First-principles data

Compound	Symmetry	Case	Method	E_vac − E_CBM [eV]	measured
MgScAlO4	R3m	(11-20) surface, 6.5 Å film	PBE	2.18	-
V3ReS8	-	sheet	rev-vdW-DF2	5.98	-
2H-SiC	P63mc	(10-10) surface, 13.4 Å film, hydrogen-capped	optB88-vdW	2.15	-
SiO2 (silicon(IV) oxide)	I-4	(1 1 0) surface plane, 6.3 Å slab	PBEsol	4.80	SiO2 (amorphous): electron affinity = 0.9 eV (300 K, approximate)